DFT results

Within DFT (PBEsol), Ti2NBr (space group P-6m2) is found to have a formation energy from the elements of -1.01 eV/atom.

Within PET-OMat-S+D3(BJ) (machine-learned potential), In4GaAlSb6 (space group Cm, No. 8) (ε_[100] = +3%, uniaxial) is found to have a volume of 33.2 Å³ per atom.

SnPbZr2O6 (space group P4/mmm, No. 123) was studied in MACE-MPA-0 (machine-learned potential), where its volume equals 14.8 Å³ per atom.

Within rigid-ion Morse (force field), BaSrZr2O6 (space group Pmm2, No. 25) (remark: doubtful) is found to have a volume of 14.6 Å³ per atom.

MoBC (space group P-6m2, No. 187) was studied in PET-OMat-S (machine-learned potential), where its volume equals 8.8 Å³ per atom.

SnGe7Pb4 (space group P3m1, No. 156) was studied in DFT (PBEsol), where its density of states N(E) averaged over approximately EF ± 0.4 eV equals 0.248 states/eV per atom.

Within DFT-LDA, TaNbCN (space group R3m) is found to have a formation energy from the elements of -1.05 eV/atom.

MgCdHg2Se4 (space group Pmm2, No. 25) was studied in PET-MAD-S 1.6 (machine-learned potential), where its volume equals 28.6 Å³ per atom.

PbSiCSn (space group P3m1, No. 156) was studied in DFT (PBE), where its density of states N(E) averaged over approximately EF ± 0.2 eV equals 0.316 states/eV per atom and its avg. Fermi velocity vF equals 7.713 10⁵ m/s.

Within PET-OMat-S+D3(BJ) (machine-learned potential), Hf2ZrSe6 (space group P-3m1, No. 164) (-1.2% biaxial strain parallel to (0001)) is found to have a strain energy of 3.059 meV atom⁻¹ and an average in-plane normal stress (+ tensile, − compressive) of -1.679 GPa.

NbWTe4 (space group P-6m2, No. 187) (+2% biaxial strain parallel to (0001)) was studied in optB88-vdW, where its density of states N(E) averaged over approximately EF ± 0.2 eV equals 0.548 states/eV per atom.

Within WC, Mo2Ni3P (space group P63/mmc, No. 194) is found to have a density of states N(E) averaged over approximately EF ± 0.4 eV of 0.844 states/eV per atom.

TiC (space group Fm-3m) (on the lattice of HfC) was studied in DFT (PBE) (remark: without LO-TO splitting), where its highest phonon wavenumber at q = 0 (without LO–TO splitting) equals 301 1/cm.

NbAl2 (space group I4/mmm) (at 9 GPa) was studied in DFT (PBEsol), where its volume equals 15.2 Å³ per atom.

Gd6Cd22Al (space group Fm-3m, No. 225) was studied in PBE+U, where its volume equals 23.9 Å³ per atom.

Fe14CoNi (space group Cmmm) (+1% biaxial strain in the (001) plane) was studied in DFT (PBE), where its density of states N(E) averaged over approximately EF ± 0.4 eV equals 0.804 states/eV per atom, its spin polarisation in the vicinity of the Fermi level equals -2.53 % and its maximum spin magnetic moment on a single atom equals 2.560 μ_B.

Au3In2Sn3 (space group Pm, No. 6) (-2.4% biaxial strain parallel to (010)) was studied in DFT (PBE) (remark: doubtful), where its density of states N(E) averaged over approximately EF ± 0.2 eV equals 0.467 states/eV per atom.

hcp magnesium (+2% biaxial strain parallel to (0001)) was studied in EAM (force field), where its strain energy equals 5.052 meV atom⁻¹ and its average in-plane normal stress (+ tensile, − compressive) equals 1.740 GPa.

Within PET-OMat-S (machine-learned potential), tr3-calcium disilicide ((0001) plane strained biaxially by +2.4%, remaining dimensions unchanged) is found to have a lowest zone-center optical phonon frequency (negative if imaginary) of 147.2 1/cm.

Within PBE+SOC, CdInGaSe4 (space group I-4) is found to have a mh* (harmonic average over directions) of 0.297 m_e.

NbReS4 (space group P-6m2, No. 187) was studied in DFT-LDA (remark: doubtful: it includes the strain energy of another functional's geometry), where its formation energy from the elements equals -0.86 eV/atom.

Within HSE06@PBE, BaMgSe2O7 (space group Ama2) (on the lattice of BaMgTe2O7) is found to have a calculated E_gap of 1.75 eV.

Within r2SCAN meta-GGA, zinc-blende GaN (space group F-43m) (+2% biaxial strain in the (001) plane) is found to have a lowest zone-center optical phonon frequency (negative if imaginary) of 523.3 1/cm and a mean clamped-ion dielectric constant of 5.609. Experiment gives unstrained GaN (zinc blende, F-43m) an electronic permittivity of 5.35 (single crystal, 300 K).

silver orthovanadate (Ag3VO4) (space group C2/c, No. 15) (+3% biaxial strain parallel to (001)) was studied in revTPSS, where its CBM effective mass equals 1.40 m_e.

Within DFT (PBE), silicon disulfide (SiS2) (space group P3121, No. 152) is found to have a calculated minimum direct band gap of 2.636 eV.

LuNbO2 (space group R-3m, No. 166) was studied in MACE-MPA-0 (machine-learned potential), where its volume equals 12.3 Å³ per atom.

Within DFT (PBEsol), a sheet of ZrTiSnSe6 is found to have a CBM depth below vacuum of 5.39 eV.

Mg5Zn2O7 (space group I4/mmm, No. 139) was studied in DFT (PBE), where its formation energy from the elements equals -2.32 eV/atom.

YInAl2N4 (space group P4/mmm, No. 123) was studied in PET-OMat-S+D3(BJ) (machine-learned potential), where its formation energy from the elements equals -0.79 eV/atom.

Au4SbAs (space group P4mm, No. 99) was studied in PBE+D3(BJ), where its density of states N(E) averaged over approximately EF ± 0.2 eV equals 0.430 states/eV per atom.

Cd4SnSiO8 (space group C2/m, No. 12) was studied in SevenNet-0 (machine-learned potential), where its volume equals 13.5 Å³ per atom.

Within DFT (PBE), In3AlGa2Sb6 (space group P31m) is found to have a theoretical density of 5.167 g cm⁻³, an average nearest-neighbour interatomic distance of 2.744 Å, an a-axis lattice constant of 7.847 Å, a cell length c of 7.482 Å and an average distance from the Sb site to its first coordination shell of 2.781 Å.